First-principles data

At the HSE06 with spin–orbit coupling level, tetragonal Ag3SbSe4 in I-42m shows a me* of 0.09 m₀.
At the DFT (r2SCAN) level, cubic Nb3Al3N in Fd-3m shows a 11 component of the elastic stiffness tensor in Voigt notation of 390 GPa, a 12 component of the elastic stiffness tensor in Voigt notation of 99.0 GPa and a 44 component of the elastic stiffness tensor in Voigt notation of 121 GPa.
At the r2SCAN with spin–orbit coupling level, orthorhombic Ca3In2O6 in Pmc2_1 shows a SOC-corrected r2SCAN band gap of 2.84 eV.
According to DFT (r2SCAN), triclinic WNi8Ir2 in P-1 has a Ni–Ni nearest-neighbor distance of 2.49 Å, a shortest W–Ni bond length of 2.50 Å and a shortest Ni–Ir bond length of 2.52 Å.